amorphous InGaZnO4, O atom (bonded to 2 In, 1 Ga and 1 Zn; 3.54 Å from the defect) at an O vacancy holding one H (charge -1; as H on metal; the missing O was bonded to 1 In, 1 Ga and 1 Zn; nearest metals In at 1.8 Å, Zn at 1.9 Å, Ga at 2.1 Å, In at 2.7 Å and In at 3.5 Å) / r²SCAN (remark: not checked against measurements; a learned potential made the glass; it may ionize in a larger cell; metals trap two of the electrons, and in HSE06 such forms are almost never as stable as charge +1; without the cell's charged background, about 0.2 eV higher per unit of positive charge; with the core hole its sign may differ) / initial-state O 1s binding-energy shift (relative to its element's mean in the defect-free film) 0.09 eV / initial-state O 1s binding-energy shift (relative to the same atom without the defect) -0.10 eV